Formula & Space group & System & Functional & Remark & Result \\
\hline
Sb$_2$H$_8$IBr & P4mm & - & rev-vdW-DF2 & - & hole effective mass (harmonic mean over directions) 0.573 m₀; polycrystalline shear modulus in the Voigt-Reuss-Hill approximation 8.93 GPa; VRH-averaged elastic modulus E 22.89 GPa; ω$_{max}$(Γ) of the simulation cell 1909 1/cm; SbH$_4$Br–SbH$_4$I mixing energy (P4/nmm endmembers as reference) 4.855 meV per atom; ν$_H$ 0.281 \\
BeSe & P$\bar{3}$m1 & - & DFT-LDA & - & hole effective mass (harmonic mean over directions) 0.453 m₀ \\
ZrSnSe$_4$ & Cmc2$_1$ & isolated sheet, N = 3 layers & r2SCAN+D3(BJ) & - & hole effective mass (harmonic mean over directions) 0.419 m₀ \\
demicheleite-(Cl) (BiSCl) & - & - & vdW-DF-C09 & - & hole effective mass (harmonic mean over directions) 0.609 m₀ \\
LaY3Hf4O14 & R-3m & - & GGA-PBEsol & doubtful & hole effective mass (harmonic mean over directions) 0.828 m₀ \\
BeCdHgS$_3$ & P3m1 & - & DFT-LDA & - & hole effective mass (harmonic mean over directions) 0.285 m₀ \\
AgBC$_4$N$_4$ & P$\bar{4}$3m & - & MVS & doubtful & hole effective mass (harmonic mean over directions) 5.416 m₀ \\
NaLi2AgIn2Ga2S8 & C2 & - & mTASK & doubtful & hole effective mass (harmonic mean over directions) 0.862 m₀ \\
ordered Mg$_{0.5}$Hg$_{0.5}$I & R$\bar{3}$m & - & GGA-PBEsol & - & hole effective mass (harmonic mean over directions) 1.359 m₀; elastic stiffness constant C$_{11}$ 28.23 GPa; elastic stiffness constant C$_{12}$ 7.22 GPa; elastic stiffness constant C$_{13}$ 0.57 GPa; elastic stiffness constant C$_{33}$ 8.23 GPa \\
ordered Hf$_{0.8}$Zr$_{0.2}$Se$_2$ & C2/m & - & r²SCAN & - & hole effective mass (harmonic mean over directions) 0.271 m₀ \\
Y$_2$CBr$_2$ & R$\bar{3}$m & isolated sheet, 1 monolayer & r2SCAN+D3(BJ) & doubtful & hole effective mass (harmonic mean over directions) 0.809 m₀ \\
Ti$_2$N$_2$S & Cmc2$_1$ & - & r²SCAN & doubtful & hole effective mass (harmonic mean over directions) 1.465 m₀ \\
Fr2KAlCl6 & Fm-3m & - & r²SCAN & doubtful & hole effective mass (harmonic mean over directions) 2.546 m₀ \\
CsPdC$_2$N$_2$Br & I4/mmm & - & GGA-PBEsol & - & hole effective mass (harmonic mean over directions) 1.001 m₀; ω$_{max}$(Γ) of the simulation cell 2257 1/cm \\
KBiSe2 & R3m & - & BLYP & - & hole effective mass (harmonic mean over directions) 1.354 m₀ \\
YSiTe$_3$ & P$\bar{3}$1m & - & LDA+SOC & - & hole effective mass (harmonic mean over directions) 0.294 m₀ \\
Cs$_2$Cd$_2$SPo$_2$ & C2/m & - & r²SCAN & - & hole effective mass (harmonic mean over directions) 0.442 m₀ \\
Ce2SO3 & Pn-3m & - & mTASK & - & hole effective mass (harmonic mean over directions) 1.141 m₀ \\
ordered Mg$_{0.5}$Cd$_{0.25}$Zn$_{0.25}$Se & P3m1 & - & GGA-PBEsol & - & hole effective mass (harmonic mean over directions) 0.377 m₀; polycrystalline shear modulus in the Voigt-Reuss-Hill approximation 16.60 GPa; VRH-averaged elastic modulus E 44.97 GPa; elastic stiffness constant C$_{11}$ 74.62 GPa; elastic stiffness constant C$_{12}$ 42.30 GPa \\
CuBSTe & I2$_1$2$_1$2$_1$ & - & SOGGA & - & hole effective mass (harmonic mean over directions) 0.278 m₀ \\
PdTl$_2$Br$_6$ & Fm$\bar{3}$m & - & GGA-PBEsol & doubtful: the gap is so narrow that the bands may be inverted & hole effective mass (harmonic mean over directions) 1.031 m₀ \\
ordered Mg$_{0.4}$Cd$_{0.2}$Zn$_{0.4}$Se & R3m & - & r2SCAN+D3(BJ)-ATM & - & hole effective mass (harmonic mean over directions) 0.465 m₀ \\
BaAl$_2$Se$_2$Te$_2$ & Cccm & - & DFT-LDA & - & hole effective mass (harmonic mean over directions) 0.612 m₀ \\
PdTl$_2$Br$_5$Cl & I4mm & - & mTASK & doubtful & hole effective mass (harmonic mean over directions) 1.338 m₀ \\